Calculations on TaPt2Cu (space group Pmmm) with PET-OMat-S (machine-learned potential) yield a Voigt–Reuss–Hill shear modulus of 92.26 GPa, an aggregate Young's modulus Y (VRH) of 244.1 GPa, a Voigt-Reuss-Hill Poisson ratio ν_VRH of 0.323, a polycrystalline longitudinal sound velocity of 4.506 km s⁻¹, a polycrystalline shear wave velocity of 2.304 km s⁻¹ and a θD^el of 310.5 K.
With PET-OMat-S (machine-learned potential), we obtain for SrCu2Al (space group P63/mmc) a Voigt–Reuss–Hill shear modulus of 23.64 GPa, an aggregate Young's modulus Y (VRH) of 61.67 GPa, a single-crystal elastic constant C11 of 122.9 GPa, a single-crystal elastic constant C12 of 45.37 GPa, a single-crystal elastic constant C13 of 18.20 GPa and a single-crystal elastic constant C33 of 81.38 GPa.
Calculations on NaLuTe2 (space group P-3m1) with PET-OMat-S (machine-learned potential) yield a Voigt–Reuss–Hill shear modulus of 17.60 GPa, an aggregate Young's modulus Y (VRH) of 44.23 GPa, a single-crystal elastic constant C11 of 61.53 GPa, a single-crystal elastic constant C12 of 19.92 GPa, a single-crystal elastic constant C13 of 15.32 GPa and a single-crystal elastic constant C33 of 50.59 GPa.
With SevenNet-0 (machine-learned potential), we obtain for Ba4CuAuO4Cl2 (space group C2/m) a Voigt–Reuss–Hill shear modulus of 14.71 GPa, an aggregate Young's modulus Y (VRH) of 39.99 GPa, a frequency of the highest optical mode at Γ in the computed cell of 607.3 cm^-1, an enthalpy of mixing ΔH_mix from the R-3m end members Ba2AuO2Cl and Ba2CuO2Cl of -1.255 meV/atom, a Voigt-Reuss-Hill Poisson ratio ν_VRH of 0.359 and a polycrystalline longitudinal sound velocity of 3.664 km s⁻¹.
Calculations on Cs3TlIn2O6 (space group C2/m) with MACE-MPA-0+D3(BJ) (machine-learned potential) yield a Voigt–Reuss–Hill shear modulus of 36.81 GPa, an aggregate Young's modulus Y (VRH) of 95.94 GPa, a frequency of the highest optical mode at Γ in the computed cell of 412.8 cm^-1, an enthalpy of mixing ΔH_mix from the R-3m end members CsTlO2 and CsInO2 of -6.048 meV/atom, a Voigt-Reuss-Hill Poisson ratio ν_VRH of 0.303 and a polycrystalline longitudinal sound velocity of 4.237 km s⁻¹.
Calculations on TiZn2Sb (space group P4/mmm) with PET-OMAD-S (machine-learned potential) yield a Voigt–Reuss–Hill shear modulus of 44.54 GPa, an aggregate Young's modulus Y (VRH) of 116.1 GPa, a single-crystal elastic constant C11 of 165.8 GPa, a single-crystal elastic constant C12 of 78.16 GPa, a single-crystal elastic constant C13 of 68.31 GPa and a single-crystal elastic constant C33 of 130.5 GPa.
Calculations on Y2Sc2AlN5 (space group R-3m) with GGA-PBEsol yield a Voigt–Reuss–Hill shear modulus of 125.8 GPa, an aggregate Young's modulus Y (VRH) of 311.1 GPa, a single-crystal elastic constant C11 of 364.6 GPa, a single-crystal elastic constant C12 of 122.4 GPa, a single-crystal elastic constant C13 of 96.75 GPa and a single-crystal elastic constant C33 of 406.9 GPa.
Calculations on Mg2Zn3O5 (space group I-4m2) with PET-OMat-S+D3(BJ) (machine-learned potential) yield a Voigt–Reuss–Hill shear modulus of 43.07 GPa, an aggregate Young's modulus Y (VRH) of 116.3 GPa, a single-crystal elastic constant C11 of 206.0 GPa, a single-crystal elastic constant C12 of 69.15 GPa, a single-crystal elastic constant C13 of 114.6 GPa and a single-crystal elastic constant C33 of 156.0 GPa.
With PET-MAD-S 1.6 (machine-learned potential), we obtain for Mo2CuRh (space group P4/mmm) a Voigt–Reuss–Hill shear modulus of 55.07 GPa, an aggregate Young's modulus Y (VRH) of 153.2 GPa, a single-crystal elastic constant C11 of 265.0 GPa, a single-crystal elastic constant C12 of 253.8 GPa, a single-crystal elastic constant C13 of 181.6 GPa and a single-crystal elastic constant C33 of 333.4 GPa.
Calculations on BaPtZn2Ge (space group I4mm) with PET-OMat-S (machine-learned potential) yield a Voigt–Reuss–Hill shear modulus of 22.74 GPa, an aggregate Young's modulus Y (VRH) of 60.67 GPa, a single-crystal elastic constant C11 of 92.42 GPa, a single-crystal elastic constant C12 of 29.65 GPa, a single-crystal elastic constant C13 of 52.65 GPa and a single-crystal elastic constant C33 of 101.7 GPa.
With PET-OMat-S (machine-learned potential), we obtain for SrPd2In (space group P63/mmc) a Voigt–Reuss–Hill shear modulus of 23.32 GPa, an aggregate Young's modulus Y (VRH) of 59.37 GPa, a single-crystal elastic constant C11 of 107.5 GPa, a single-crystal elastic constant C12 of 53.54 GPa, a single-crystal elastic constant C13 of 16.30 GPa and a single-crystal elastic constant C33 of 50.24 GPa.
Calculations on WAg2 (space group Immm) with EAM (force field) yield a Voigt–Reuss–Hill shear modulus of 35.16 GPa, an aggregate Young's modulus Y (VRH) of 97.38 GPa, a Voigt-Reuss-Hill Poisson ratio ν_VRH of 0.385, a polycrystalline longitudinal sound velocity of 3.839 km s⁻¹, a polycrystalline shear wave velocity of 1.662 km s⁻¹ and a θD^el of 215.8 K.